* N$_2$ on clean Ta(110), adsorbed without dissociation, 0.81/nm²: vdW-DF2 shortest bond from adsorbate N to surface Ta 2.11 Å